Calculations on wurtzite AlN ((0001) film at -1% biaxial strain, single domain) with LDA (remark: not checked against measurements) yield an elastic tensor component C11 of 415 GPa, an elastic tensor component C12 of 159 GPa, an elastic tensor component C13 of 114 GPa, an elastic tensor component C33 of 401 GPa and an elastic tensor component C44 of 111 GPa.
With r2SCAN, we obtain for polar orthorhombic (Pca21) ZrO2 with Gd on 6.25% of the cation sites and compensating vacancies on 1.56% of the O sites (ε_biax = 0%, (001) film, one Zr30Gd2O63 SQS, monodomain, axes: 1 long, 3 along P (P = 0 in fluorite)) (remark: not checked against measurements) an elastic tensor component C11 of 337 GPa, an elastic tensor component C22 of 376 GPa, an elastic tensor component C33 of 382 GPa, an elastic tensor component C23 of 131 GPa, an elastic tensor component C13 of 109 GPa and an elastic tensor component C12 of 137 GPa.
With LDA, we obtain for wurtzite GaN with Mg on 8.33% of the cation sites and Ta on 4.17% of the cation sites (stress-free, one quasi-random Ga42Mg4Ta2N48 cell, single domain) (remark: not checked against measurements) an elastic tensor component C11 of 335 GPa, an elastic tensor component C12 of 134 GPa, an elastic tensor component C13 of 105 GPa, an elastic tensor component C33 of 357 GPa and an elastic tensor component C44 of 88 GPa.
With HSE06, we obtain for polar orthorhombic (Pca21) Hf0.5Zr0.5O2 with Ge on 3.12% of the cation sites (fully relaxed, one Zr16Hf15GeO64 special quasirandom structure (SQS), single-domain, x_1 along the long axis and x_3 along P, with P referenced to fluorite) (remark: not checked against measurements) an elastic tensor component C11 of 327 GPa, an elastic tensor component C22 of 401 GPa, an elastic tensor component C33 of 402 GPa, an elastic tensor component C23 of 132 GPa, an elastic tensor component C13 of 93 GPa and an elastic tensor component C12 of 124 GPa.
With PBEsol, we obtain for polar orthorhombic (Pca21) Hf0.5Zr0.5O2 with Y on 12.5% of the cation sites and compensating vacancies on 3.12% of the O sites (stress-free, one quasi-random Hf14Zr14Y4O62 cell, single domain, axis 1 the long one and 3 along the polarization as counted from fluorite) (remark: not checked against measurements) an elastic tensor component C11 of 320 GPa, an elastic tensor component C22 of 368 GPa, an elastic tensor component C33 of 372 GPa, an elastic tensor component C23 of 130 GPa, an elastic tensor component C13 of 113 GPa and an elastic tensor component C12 of 141 GPa.
Calculations on wurtzite GaN with Sc on 29.2% of the cation sites (stress-free, one quasi-random Ga34Sc14N48 cell, single domain) with HSE06 (remark: not checked against measurements) yield an elastic tensor component C11 of 300 GPa, an elastic tensor component C12 of 138 GPa, an elastic tensor component C13 of 120 GPa, an elastic tensor component C33 of 261 GPa and an elastic tensor component C44 of 83 GPa.
With LDA, we obtain for Ca-Ti co-doped wurtzite AlN with 25% Ca and 25% Ti on the cation sites (σ = 0, monodomain, single SQS configuration, Al24Ca12Ti12N48) (remark: not checked against measurements) an elastic tensor component C11 of 248 GPa, an elastic tensor component C12 of 139 GPa, an elastic tensor component C13 of 122 GPa, an elastic tensor component C33 of 181 GPa and an elastic tensor component C44 of 76 GPa.
Calculations on wurtzite AlN with Mg on 8.33% of the cation sites and Si on 8.33% of the cation sites ((0001) film at -2% biaxial strain, one quasi-random Al40Mg4Si4N48 cell, single domain) with r2SCAN+rVV10 (remark: not checked against measurements) yield an elastic tensor component C11 of 430 GPa, an elastic tensor component C12 of 167 GPa, an elastic tensor component C13 of 109 GPa, an elastic tensor component C33 of 420 GPa and an elastic tensor component C44 of 109 GPa.
Calculations on wurtzite-structure AlN with 8.33% of its cation sites occupied by B ((0001) film, +3% epitaxial strain, one Al44B4N48 SQS supercell, single-domain state) with LDA (remark: not checked against measurements) yield an elastic tensor component C11 of 355 GPa, an elastic tensor component C12 of 105 GPa, an elastic tensor component C13 of 116 GPa, an elastic tensor component C33 of 290 GPa and an elastic tensor component C44 of 131 GPa.
Calculations on orthorhombic Pca2_1 ZrO2 with Y and Ce on 6.25% and 3.12% of the cation sites and compensating V_O on 1.56% of the O sites (fully relaxed, one Zr29Y2CeO63 special quasirandom structure (SQS), single-domain, x_1 along the long axis and x_3 along P, with P referenced to fluorite) with r2SCAN (remark: not checked against measurements) yield an elastic tensor component C11 of 333 GPa, an elastic tensor component C22 of 371 GPa, an elastic tensor component C33 of 371 GPa, an elastic tensor component C23 of 124 GPa, an elastic tensor component C13 of 106 GPa and an elastic tensor component C12 of 132 GPa.
Calculations on Mg-Zr co-doped wurtzite AlN with 8.33% Mg and 8.33% Zr on the cation sites ((0001) film, -2% epitaxial strain, one Al40Mg4Zr4N48 SQS supercell, single-domain state) with PBEsol (remark: not checked against measurements) yield an elastic tensor component C11 of 355 GPa, an elastic tensor component C12 of 160 GPa, an elastic tensor component C13 of 119 GPa, an elastic tensor component C33 of 330 GPa and an elastic tensor component C44 of 87 GPa.
With LDA, we obtain for polar orthorhombic (Pca21) Hf0.5Zr0.5O2 with Sc on 6.25% of the cation sites and compensating vacancies on 1.56% of the O sites (ε_biax = +3%, (111) film, one Hf15Zr15Sc2O63 SQS, monodomain, axes: 1 long, 3 along P (P = 0 in fluorite)) (remark: not checked against measurements) an elastic tensor component C11 of 303 GPa, an elastic tensor component C22 of 374 GPa, an elastic tensor component C33 of 379 GPa, an elastic tensor component C23 of 115 GPa, an elastic tensor component C13 of 87 GPa and an elastic tensor component C12 of 109 GPa.